First-principles data

r²SCAN+rVV10 predicts that Mn single atom on pristine 1T-phase PtSe2 monolayer, free-standing (at the relaxed adatom position) has a Bader partial charge of manganese of 1.03 e, a Hirshfeld-partitioned spin magnetization on Mn of 4.41 Bohr magnetons, a net spin magnetization of 5 Bohr magnetons, a shortest Mn-Se distance of 2.40 Å and a shortest Mn-Pt distance of 2.49 Å.
r²SCAN gives a manganese substitutional on nitrogen in tungsten mononitride (Pm-3m, cubic) a partial charge on manganese from Bader analysis of 0.86 e, a local magnetic moment on Mn of 1.47 Bohr magnetons, a relaxation volume of 3.9 Å³ and a minimum Mn-N distance of 2.00 Å.